First-principles data

Crystal  Space group  Functional  Aggregate shear-wave velocity V_S [km s⁻¹]  Elastic Debye temperature θ_D [K]
Cs5KH4F2  C2/m  r2SCAN  1.528  164.6